Calculated properties

At the HSE06 hybrid DFT level, the oxygen-vacancy–fluorine complex near the interface of m-HfO2(001) grown on a-SiO2 (0.7 Å from interface 1, on the monoclinic HfO2 side) (remark: one site in one model; its rebonding leaves an atom further out short of a bond; this method missed its lab check) shows an isotropic HFCC (29Si) of the atom with the largest spin population, charge state 0 of -1244.8 MHz.